DFT-PBEsol gives the (010) surface of CaLa5 in C2/m (3.8 Å film) a calculated band gap E_g of 0.00 eV.

DFT-HSE06 predicts that the (0001) surface of β-MoSi2 in P6222 (6.6 Å film) has a calculated band gap E_g of 0.00 eV.

PBE+D3(BJ) predicts that CdGeO7SiSn in #1 has a calculated band gap E_g of 2.12 eV.

DFT-PBEsol gives a (11-20)-oriented CuPt-ordered AlAs2Ga surface in #160 (4.0 Å film) a calculated band gap E_g of 1.66 eV.

RPBE gives a (100)-oriented Al5As4P surface in #44 (6.0 Å film) a calculated band gap E_g of 0.29 eV.

LAK gives Al3GaIn2N3P3 in #8 a calculated band gap E_g of 1.64 eV.

revPBE gives a (001)-oriented Mo2Si6W surface in #21 (6.6 Å film) a calculated band gap E_g of 0.00 eV.

revPBE gives C4MoSi3 in #156 a calculated band gap E_g of 0.00 eV.

PBEsol0 gives barium zirconate in #140 a calculated band gap E_g of 5.52 eV. In the lab, BaZrO3 (cubic perovskite, Pm-3m) shows a band gap of 5.3 eV.

DFT-PBE gives GeSeSnTe in #160 a calculated band gap E_g of 0.22 eV.

LDA (VWN) gives a freestanding sheet of GaInSeTe in #156 (1 layer) a calculated band gap E_g of 1.56 eV.

HSE06@PBE gives a (0001)-oriented corundum-type gallium oxide surface (6.7 Å film) a calculated band gap E_g of 4.87 eV. Experimentally, bulk Ga2O3 (α, corundum, R-3c) has a band gap of 5.1 eV.